First-principles data

- 10H-carborundum (space group P3m1, No. 156), point defect In_Si: the study of a defect (r2SCAN, against HSE06's band edges) defect formation energy E_f (E_F at midgap, most favorable chemical potentials) 3.25 eV
- NaCl-type baria: r2SCAN meta-GGA hydrogenic donor ionization energy E_D 3.7 meV, orbit radius of a donor electron in the hydrogenic model 33.2 Å, effective static dielectric constant seen by a point charge 59.3
- tetragonal K2 Nb5 O9 (space group P4/mmm, No. 123): r2SCAN meta-GGA average volume per atom 12.9 Å3/atom
- monoclinic NaCH2ON5·2H2O (space group C2/c, No. 15): r2SCAN meta-GGA (remark: with most of the surface rearranged) elongation of the equilibrium crystal shape 1.59, degree of flatness of the equilibrium particle shape 1.03, proportion of the equilibrium particle surface occupied by the dominant facet type 45 %, area-weighted mean surface energy from the Wulff construction 0.20 J m-2, formation energy at a particle size of 5 nm -0.486 eV atom⁻¹, sphericity of the Wulff shape 0.849
- NiGa7Al8Sb16 (space group P1): DFT (PBEsol) magnetic moment per atom 0.00 μB per atom
- orthorhombic C1 Te1 Zr3 (space group Cmcm, No. 63): r2SCAN+rVV10 pressure coefficient dν/dP of the highest optical mode at Γ 4.37 cm⁻¹ per GPa, Gruneisen parameter of the highest-frequency Gamma-point phonon 0.99, Raman pressure coefficient ∂ω/∂p (highest-frequency Raman line) 2.61 cm⁻¹ per GPa, min. mode Gruneisen parameter at Γ (wavenumbers over 50 cm⁻¹) 0.94, bulk modulus K under hydrostatic loading 133 GPa, highest Γ-point phonon frequency without LO–TO splitting 587 cm⁻¹
- BaSi2-type barium digermanide, (210) facet, slab: large: learned potential, on a structure that it relaxed and DFT didn't machine-learning force field (MLFF) adsorption energy ΔE_ads of H at a geometry relaxed only with the MLFF 0.54 eV
- monoclinic Ag2 Hg1 Se2 Sn1 Te2 (space group C2, No. 5): HSE06+D3 average volume per atom 29.3 Å3/atom